{"formula": "CaSiN2", "sg": "I-42d", "xc": "HSE06", "formation energy [eV per atom]": -1.3}
{"formula": "KPbBrF2", "sg": "I4mm", "xc": "r²SCAN+rVV10", "formation energy [eV per atom]": -2.4}